Calculated properties

| crystal | space group | method | result |
|---|---|---|---|
| Mn3NiSb3 (001) | Pnma | DFT-r2SCAN | WF 4.55 eV |
| Cu2ZnSiTeS3 | Cm | DFT-HSE06 | calculated E_g 1.86 eV |
| LaFe9Si4 (103) | I4/mcm | DFT-r2SCAN | surface energy per unit area 1.95 J/m2 |
| Ca2Mg7As3P3 | P31m | DFT-r2SCAN | net magnetic moment μ 0.00 μ_B/atom |